r2SCAN+rVV10 gives Cl6GePb2 (space group P21/c) an energy above competing phases of 22 meV/atom and a cohesive energy of 3.29 eV/atom.
r2SCAN predicts that intermetallic ThIrIn5 (space group P4/mmm) has a net moment of 0.00 μB per atom.